First-principles data

layered hexagonal AlN, point defect S_N, 1/24 substitution
functional: LAK
calculated maximum bandgap in the neighbourhood of the Fermi energy: 3.971 eV
calculated electronic gap between occupied and empty levels: 0.000 eV
experiment: undoped AlN (wurtzite, P63mc): band gap 6.0 eV (300 K)

monoclinic W2MoSi4Ge2 (C2), (0 0 1) surface plane, d_slab = 20.1 Å
functional: HSEsol
work function Φ: 4.35 eV

theta-Al2O3 (C2/m), neutral O vacancy (site 2 of 3), 30-atom cell
functional: GGA-PBE
avg. 1NN radial relaxation around the defect (+ outward, − inward): -0.070 Å
maximum host-atom displacement: 0.147 Å

Pt3Ge (C2/m), (010) surface, 7.8 Å film
functional: GGA-PBEsol
surface energy: 2.04 J/m^2

fluorite-type AuIn2, (1 1 0) surface plane, d_slab = 4.7 Å
functional: GGA-PBE
work function Φ: 4.09 eV

monoclinic Mo4Se3Te5 (Cm), point defect As_Te (site 3 of 5), 10% As doping
functional: rVV10
a-axis length: 27.98 Å
lattice constant b: 3.502 Å
c-axis length: 6.067 Å
average distance from the dopant site to its 3 nearest neighbors: 2.563 Å
ΔV/V (per-atom volumes): -2.073 %

Ga4Te2SeS, sheet
functional: GGA-PBEsol
formation energy per atom: -0.40 eV atom⁻¹

trigonal TaMoN2 (P-3m1), (10-10) surface plane, d_slab = 10.0 Å
functional: vdW-DF
work function Φ: 4.05 eV

hexagonal WN (P6_3/mmc), (10-10) surface plane, d_slab = 7.3 Å
functional: GGA-PBEsol
density of states N(E) averaged over approximately E_F ± 0.2 eV: 0.439 states/eV per atom

CuPt-ordered InAlP2, (11-20) surface plane, d_slab = 10.1 Å
functional: HSE06@PBE
electron affinity χ: 4.08 eV

trigonal VNbCN (P3m1), (11-20) surface plane, d_slab = 8.7 Å
functional: PET-OMat-S (machine-learned potential)
surface energy: 2.54 J/m^2

tetragonal WTiO4 (P-42_1m), neutral point defect V_W, 24-atom supercell
functional: LAK
density of states N(E) averaged over approximately E_F ± 0.4 eV: 0.186 states/eV per atom